{"compound": "Cs₂Rb₂HgBi₂", "space_group": "R3̄m", "method": "r2SCAN", "calculated minimum vertical band gap [eV]": 0.828}
{"compound": "PbRu₂ZrO₆", "space_group": "R3", "method": "PBEsol+DMFT", "maximum dynamically screened moment of a d shell in the paramagnetic state [μ_B]": 0.746, "instantaneous d-shell moment (maximum over sites) [μ_B]": 1.431}
{"compound": "MgPd₄Sn₂", "space_group": "R3̄m", "method": "LDA", "N(E) within ~0.2 eV of EF [states/eV per atom]": 0.478}
{"compound": "YSc₃Sb₃Te", "space_group": "Amm2", "method": "PET-OMat-S (machine-learned potential)", "G_Hill [GPa]": 32.79, "Young's modulus E in the Hill approximation [GPa]": 83.75, "maximum zone-centre vibrational frequency of the computational cell [cm^-1]": 215.1, "Sc₄Sb₃Te–Y₄Sb₃Te mixing energy (Cmmm endmembers as reference) [meV per atom]": 10.47, "ν_VRH": 0.277, "longitudinal sound velocity vl (polycrystalline) [km/s]": 4.365}
{"compound": "HfNb₁₁", "space_group": "Cmmm", "system": "(010) surface plane, 13.9 Å thin film", "method": "r2SCAN", "mean distance to the closest neighbouring atom [Å]": 2.780, "film thickness (nucleus to nucleus) [Å]": 11.58, "minimum interatomic distance [Å]": 2.737}
{"compound": "MgHfIr2", "space_group": "P4/mmm", "system": "(110) surface, 6.8 Å film", "method": "r2SCAN", "remark": "doubtful", "vacuum work function [eV]": 4.56}
{"compound": "alpha-PbCl2-type manganous fluoride", "system": "(001) surface plane, 13.7 Å thin film", "method": "HSE06", "remark": "not the ground state", "EA [eV]": 3.19}
{"compound": "Co4InSn4Pb3", "space_group": "Amm2", "method": "HSE06", "N(E) within ~0.4 eV of EF [states/eV per atom]": 0.398}
{"compound": "GdPt₂In", "space_group": "P6₃/mmc", "method": "HISS", "total magnetic moment per atom [μB/atom]": 1.83}
{"compound": "cinnabar-type mercury(II) selenide", "system": "Bi_Hg center, 1-in-12 replacement", "measured": "undoped HgSe (F-43m): band gap = 0.0 eV (zero-gap material)", "method": "LDA", "calculated largest Eg near the Fermi energy [eV]": 0.286, "calculated E_LUMO − E_HOMO [eV]": 0.000}
{"compound": "Ca4Rh4SnSi2GeN4", "space_group": "Pm", "method": "HSE06", "volume per atom [A^3/atom]": 16.6}
{"compound": "Ga₄NAs₃", "space_group": "Pm", "system": "Si_N center, 1-in-4 replacement", "method": "LDA", "calculated E_LUMO − E_HOMO [eV]": 0.000}